Computed values

sapphire (Al2O3), Fe_Al, +2 charge state with 3 unpaired e⁻ by PBEsol (partly with r2SCAN force constants) + T-matrix (remark: not checked against measurements; the defect's scattering is probably a little low; a charged defect's resonance can depend on the cell's size; leaves out scattering by the defect's spin or reorientation) -> lowest frequency of resonant phonon scattering, identified from phase shifts, sharp or broad 10 THz